Calculated properties

At the rSCAN level, PbGe (space group No. 186) (on the lattice of SnGe) shows a DOS within ~0.2 eV of E$_{F}$ of 0.072 states/eV per atom.
According to SevenNet-0 (machine-learned potential), NbTaCSi (space group R3m) (remark: without LO-TO splitting) has a highest optical phonon frequency at Γ of 571 cm^-1.
According to PBEsol, anatase-type SnO2 (space group I41/amd) (on the lattice of ZrO2) has a lowest optical phonon frequency at Γ (imaginary shown as negative) of 140.8 cm^-1, an average ε$_{∞}$ of 4.404 and a polarization-averaged long-wavelength refractive index of 2.099. Experiment gives unstrained SnO2 (P42/mnm) a refractive index of 1.997 (at 589 nm). Experiment gives unstrained SnO2 (rutile, P42/mnm) an electronic permittivity of 4 (directional average).
According to PBE, B2 TiRu (space group Pm-3m) has a DOS within ~0.2 eV of E$_{F}$ of 0.255 states/eV per atom and a mean Fermi velocity ⟨v$_{F}$⟩ of 7.337 10⁵ m/s.
At the SevenNet-0 (machine-learned potential) level, Ru₂PtAgAl₄ (space group R-3m, no. 166) shows a ΔE$_{f}$ of -0.6 eV atom⁻¹.
At the PW91 level, wurtzite AlN (space group P63mc) (-1% biaxial strain in the (10-10) plane) shows an electron effective mass of 0.30 m_0.
At the rev-vdW-DF2 level, Sc2Ge2Te5 (space group P-3m1) (+2.4% biaxial strain in the (0001) plane) shows a lattice constant a of 4.269 Å, a c-axis lattice parameter of 16.77 Å, a density of 5.479 g/cm3, a ⟨d$_{NN}$⟩ of 2.940 Å, a minimum first-shell distance around Te of 2.861 Å and a distance from Te to its farthest first-shell neighbor of 3.092 Å.
According to HSE06@PBE, In$_{3}$GaAl$_{4}$O$_{12}$ (space group No. 146) has a calculated E$_{gap}$ of 4.4 eV.
According to PBEsol, L11 NiCu (space group No. 166) has a volume per atom of 11 A^3/atom.
According to vdW-DF-cx, ZrHfSi$_{2}$ (space group No. 11) (remark: doubtful: it includes the strain energy of another functional's geometry) has a ΔE$_{f}$ of -0.9 eV atom⁻¹.
According to MACE-MPA-0 (machine-learned potential), 2H-copper indium oxide has a polycrystalline shear modulus in the Voigt-Reuss-Hill approximation of 32.05 GPa, a Hill-averaged Young's modulus of 87.56 GPa, a stiffness matrix element C11 of 146.4 GPa, a stiffness matrix element C12 of 64.35 GPa, a stiffness matrix element C13 of 83.58 GPa and a stiffness matrix element C33 of 278.1 GPa.
At the PET-MAD-S 1.6 (machine-learned potential) level, Ge5S2Te3 (space group I4/mmm) (remark: without LO-TO splitting) shows a highest optical phonon frequency at Γ of 221 cm^-1.
According to r²SCAN, VMo$_{2}$N$_{3}$ (space group No. 194) (remark: doubtful: it includes the strain energy of another functional's geometry) has a total-energy difference E − E(ordered P$\bar{6}$m2) of -13.97 meV atom⁻¹.
According to PBEsol, NbOS (space group No. 65) has a DOS within ~0.2 eV of E$_{F}$ of 0.510 states/eV per atom.
According to PBE, Ga2O3 (space group Pbcn) (remark: doubtful) has a hole conductivity effective mass (directional harmonic mean) of 2.135 m_0.
At the PBE level, monoclinic silver antimony sulfide (space group No. 15) (-1.5% uniaxial strain along [001]) (remark: doubtful) shows a hole conductivity effective mass (directional harmonic mean) of 0.968 m_0.
At the LDA level, hcp ruthenium (space group No. 194) (+0.75% biaxial strain in the (10-10) plane) shows a DOS within ~0.2 eV of E$_{F}$ of 0.828 states/eV per atom and a mean Fermi velocity ⟨v$_{F}$⟩ of 6.374 10⁵ m/s.
According to PET-OMat-S (machine-learned potential), Pb$_{7}$S$_{4}$Se$_{3}$ (space group No. 166) (R-3m order with 14% unlike pairs) has an energy relative to the R$\bar{3}$m ordering with 29% unlike pairs of -0.386 meV atom⁻¹.
According to PET-OMAD-S (machine-learned potential), CsGeI2Br (space group Pmmm) (remark: without LO-TO splitting) has a highest optical phonon frequency at Γ of 138 cm^-1.
At the LDA level, CoRuNi$_{2}$Ge$_{4}$ (space group No. 6) (+2.4% uniaxial strain along [010]) shows a DOS within ~0.2 eV of E$_{F}$ of 0.371 states/eV per atom.
According to GLLB-SC, ZnCdSeTe (space group No. 25) (+1% uniaxial strain along [010]) has a calculated E$_{gap}$ of 1.3 eV.
According to PBEsol, Li$_{2}$VNbO$_{6}$ (space group No. 83) has a volume per atom of 10 A^3/atom.
At the PBEsol level, C40 TaSi2 (space group P6222) shows a ΔE$_{f}$ of -0.6 eV atom⁻¹. Experiment gives it a formation enthalpy of -27.7 kcal/mol (C40, 298 K).
According to LDA, MnFe$_{2}$Pd$_{4}$Ni$_{5}$ (space group No. 25) has a magnetic moment per atom of 1.2 μ_B/atom.